Simulation summary

compound & space group & method & ΔHf [eV atom⁻¹] \\
\hline
C₆H₁₀AuCl & P4₁ & r2SCAN+rVV10 & -0.07 \\
Bi2NiRhO8 & P2/m & r2SCAN+U & -1.00 \\
Ca₅MgGa₆ & Immm & DFT (r2SCAN) & -0.44 \\
CuSI & C2/m & r2SCAN+rVV10 & -0.13 \\
CeHfTi₂O₈ & I4̄ & DFT (r2SCAN) & -3.49 \\
ordered Mg₀.₅Zn₁.₅Rh & P2₁/m & DFT (r2SCAN) & -0.42 \\
CsPuSeF₂ & Cmcm & r2SCAN+rVV10 & -2.96 \\
ordered NiPSe₁.₅S₁.₅ & P1 & r2SCAN+rVV10 & -0.35 \\
K3Pr3US8 & R-3m & r2SCAN+rVV10 & -2.05 \\
Cs2RbTlBi2 & Ibam & r2SCAN+rVV10 & -0.45 \\
BaTa₂Nb₂O₆ & P4/mmm & DFT (r2SCAN) & -2.68 \\
Na₄HgI₄ & I4/m & r2SCAN+rVV10 & -1.21 \\
K₃NpSn₂Se₆ & C2/m & r2SCAN+rVV10 & -1.18 \\
V₂NiPt₈ & Immm & DFT (r2SCAN) & -0.34 \\
ZrNbIr₆ & P4/mmm & DFT (r2SCAN) & -0.75 \\
Sc4GeC2S & P-6m2 & DFT (r2SCAN) & -1.14 \\
LaFe3Ge2 & P63/mmc & DFT (r2SCAN) & -0.38 \\
SrPt₂Al & R3̄m & DFT (r2SCAN) & -1.05 \\
LiCuCrF₆ & C2/c & r2SCAN+U & -2.67 \\
TaNb2Mo & I4/mmm & DFT (r2SCAN) & -0.08 \\
KNbMoO₆ & P3 & DFT (r2SCAN) & -2.45 \\
Sc3Ru3GeSi2 & P-62m & DFT (r2SCAN) & -0.86 \\
LaFe₃Ga₂ & P6/mmm & DFT (r2SCAN) & -0.15 \\
ScTi2Ga2 & P4/mbm & DFT (r2SCAN) & -0.47 \\
Nb₂Ni₂Al & Cmmm & DFT (r2SCAN) & -0.32 \\
La6Ru2Au & C2/m & DFT (r2SCAN) & -0.38 \\
Ni₁₄RhPt & Amm2 & DFT (r2SCAN) & 0.01 \\
C14H4N2O8Pb2 & C2/c & r2SCAN+rVV10 & -0.56 \\
CaLaNiO₄ & I4mm & r2SCAN+U & -2.67 \\
YAg₂CuF₈ & P1̄ & r2SCAN+U & -2.44 \\
Sr₂Ir₃AuGa₄ & P4̄m2 & DFT (r2SCAN) & -0.60 \\
KCu(CO₃)₂ & R3̄ & DFT (r2SCAN) & -1.37 \\